orthorhombic V3AsN [Cmcm, no. 63], P(N) defect, 1 out of 6
functional: mBEEF
remark: doubtful: it includes the strain energy of another functional's geometry
ΔE_sub: 2.8 eV